First-principles data

| crystal | space group | theory | remark | bulk modulus [GPa] |
|---|---|---|---|---|
| rhombohedral B$_{4}$N$_{2}$PAs | R3m | SevenNet-l3i5 (machine-learned potential) | doubtful: it relaxed to a cell whose proportions differ from the given one's by over 8% | 198 |
| orthorhombic mercury zinc telluride (HgZn$_{2}$Te$_{3}$) | Imm2 | Stillinger-Weber (force field) | - | 48 |
| Sr2ZnO3 | Immm | BEEF-vdW | - | 87 |
| tetragonal LaLuCu$_{2}$O$_{2}$Te$_{2}$ | P4mm | MACE-MPA-0 (machine-learned potential) | - | 70 |
| cubic MgZrPtAg intermetallic | F-43m | EAM (force field) | - | 146 |
| monoclinic Sc$_{3}$Al$_{3}$N$_{2}$O$_{6}$ | C2/m | MACE-MPA-0 (machine-learned potential) | - | 167 |
| Ta5NbN6 | P-6 | PET-OMAD-S (machine-learned potential) | - | 290 |
| monoclinic In$_{6}$Al$_{2}$N$_{5}$As$_{3}$ | Cm | PET-OMat-S (machine-learned potential) | - | 89 |
| tetragonal copper oxide (CuO) | P4$_{2}$/mmc | DFT (r2SCAN) | - | 163 |
| monoclinic yttrium lutetium oxide (YLu$_{3}$O$_{8}$) | Cm | MACE-MPA-0 (machine-learned potential) | - | 165 |
| cubic molybdenum gallium germanide (Mo$_{6}$GaGe) | Pm-3 | PET-OMAD-S (machine-learned potential) | - | 232 |
| tetragonal Ni$_{4}$BC | P4/mmm | PET-OMat-S (machine-learned potential) | - | 242 |